- TiWRu₃Co₃ (space group P4̄m2, no. 115), neutral antisite cobalt on the ruthenium sublattice (CoRu) (next to 6 Co, 2 Ru, 2 Ti and 2 W), 32-atom cell, from the pure elements: r²SCAN formation energy E_f 0.3 eV
- SnGeSi₄ (space group I4̄m2, no. 119), neutral antisite germanium on the silicon sublattice (GeSi) (next to 2 Ge and 2 Si), 30-atom cell, from the pure elements: HSE (remark: doubtful: it includes the strain energy of another functional's geometry) formation energy E_f 0.0 eV
- LiTiNO (space group Pmmn, no. 59), neutral nitrogen vacancy (VN), 32-atom cell, from the pure elements: GGA-PBEsol formation energy E_f 2.7 eV
- LaIr₂Al₃ (space group Cmcm, no. 63), neutral antisite aluminum on the iridium sublattice (AlIr), 24-atom cell, from the pure elements: GGA-PBEsol formation energy E_f 1.5 eV